{"formula": "monoclinic HfO2", "sg": "P21/c", "case": "Sn on Hf's site next to interstitial O, charge +2", "xc": "DFT (r2SCAN)", "O Bader charge (one atom, 1.3 Å from the defect center) [e]": -0.67, "O Bader charge (one atom, 1.5 Å from the defect center) [e]": -0.15, "O Bader charge (one atom, 1.6 Å from the defect center) [e]": -1.26, "O Bader charge (one atom, 2.1 Å from the defect center) [e]": -1.33, "O Bader charge (one atom, 2.4 Å from the defect center) [e]": -1.28, "Hf Bader charge (one atom, 2.6 Å from the defect center) [e]": 2.62}
{"formula": "bare Ru(0001) surface", "case": "O atom (in C9H10O3Ru; bonded to C and Ru) of reacted tricarbonyl(2,3-dimethylbutadiene)ruthenium (split into C8H10O2Ru (on Ru) and CO (on Ru)), adsorbed at a surface density of 0.99 × 10¹⁴ per cm²", "xc": "r2SCAN on r2SCAN+rVV10 geometries", "remark": "other products may be lower", "Bader atomic charge q(O) in the electronic ground state [e]": -1.13, "final-state Bader charge of O, including the core-hole charge [e]": -0.76, "number of electrons gained by the adsorbate on core-hole formation from Bader analysis, which overestimates the charge transfer": 0.97}